Compound & Symmetry & Case & Functional & Remark & Result \\
\hline
ZnPb$_{2}$F$_{6}$ & #139 & - & DFT (PBEsol) & - & electron effective mass m* 0.81 m₀ \\
PdPtFe$_{6}$ & #225 & +1.5% uniaxial strain along [001] & EAM (force field) & - & average volume per atom 12.3 Å³ per atom \\
WTeO$_{6}$ & #147 & - & r2SCAN meta-GGA & - & electron effective mass m* 0.52 m₀ \\
PdCo$_{2}$SiO$_{4}$ & #42 & -3% biaxial strain in the (001) plane & MACE-MPA-0 (machine-learned potential) & - & strain-induced change in total energy 8.467 meV per atom; mean biaxial stress (tension positive) -3.790 GPa \\
Ga$_{2}$ZnIr$_{2}$Co$_{2}$Fe & #99 & - & BEEF-vdW & - & D(E) averaged from about 0.2 eV below to about 0.2 eV above E$_{F}$ 0.347 states/eV per atom; spin polarization ratio near the Fermi energy -14.43 %; largest atomic spin magnetic moment 2.884 μ_B \\
NaFeAlH6 & P312 & -0.75% biaxial strain in the (0001) plane & HSE06 hybrid DFT & - & electron effective mass m* 1.09 m₀ \\
BaPb4Se5 & Immm & - & SCAN & doubtful: it includes the strain energy of another functional's geometry & E$_{form}$ -0.94 eV/atom \\
ScB$_{3}$N$_{4}$ & #38 & - & MS1 & - & E$_{form}$ -0.75 eV/atom \\
WLaMg$_{2}$O$_{6}$ & #146 & - & DFT (PBEsol) & - & D(E) averaged from about 0.2 eV below to about 0.2 eV above E$_{F}$ 0.620 states/eV per atom \\
IrMnMoGe & #216 & +2% uniaxial strain along [001], other dimensions held & SevenNet-l3i5 (machine-learned potential) & - & strain-induced change in total energy 3.510 meV per atom; applied uniaxial stress (σ > 0 for tension) 3.770 GPa \\
Cu$_{3}$TaTi$_{3}$ & #160 & - & r2SCAN meta-GGA & - & calculated VBM–CBM gap 0.00 eV \\
Ti$_{3}$S$_{5}$ & #15 & - & MVS & doubtful: the average over energy may be far from the value at the Fermi level itself, and can even change the other way & D(E) averaged from about 0.4 eV below to about 0.4 eV above E$_{F}$ 0.650 states/eV per atom \\
InPt$_{6}$Co & #123 & - & OFR2 & not the ground state & net magnetization 0.38 Bohr magnetons per atom \\
Fe8Ag & I4/mmm & -3.6% biaxial strain in the (001) plane & DFT (PBEsol) & - & unit-cell parameter a 8.259 Å; unit-cell edge length c 3.056 Å; mass density 8.836 g/cm3; average nearest-neighbor distance ⟨d$_{NN}$⟩ 2.406 Å; d$_{min}$(Fe–first shell) 2.324 Å; maximum distance from Fe to its first-shell neighbors 3.056 Å \\
Au$_{2}$In$_{3}$Cu$_{2}$ & #12 & - & optPBE-vdW & - & D(E) averaged from about 0.2 eV below to about 0.2 eV above E$_{F}$ 0.334 states/eV per atom \\
BaSiSb$_{2}$O$_{8}$ & #12 & on the lattice of BaSiP2O8 & r2SCAN meta-GGA & - & electron effective mass m* 0.43 m₀ \\